Formula	Space group	Case	Theory	Result
BaO₃Ru	#74	-	SevenNet-0 (machine-learned potential)	energy of formation -1.76 eV per atom
Mg5Sc4	I4/mmm	In substituting for Mg (next to 8 Mg and 4 Sc), 10% In	OFR2	density of states within about 0.4 eV of the Fermi level 0.943 states/eV per atom